Simulation summary

Task: estimate the PBEsol result for Ba2Bi2O2TeS2 (C2/m).
Answer: electron effective mass 0.34 m_e